DFT results

| Formula | Symmetry | Case | Method | Result |
|---|---|---|---|---|
| AgCuHgGeTe4 | I-4 | - | HSE06 hybrid DFT | calculated minimum direct band gap 0.23 eV; calculated E_gap with SO coupling 0.00 eV |
| ScHf3N4 | Pm-3m | - | r2SCAN+rVV10 | volumetric mass density 11.57 g cm⁻³; formation energy with respect to competing phases 7 meV per atom; cohesive energy 7.53 eV/atom; total DOS at the Fermi energy 0.25 per eV per atom |
| MgZnTeS | P3m1 | - | HSE06 hybrid DFT | heat of formation -1.04 eV/atom |
| Li2Pt3Si | R-3m | neutral platinum vacancy (VPt), Pt-rich | r2SCAN meta-GGA | formation energy 1.98 eV |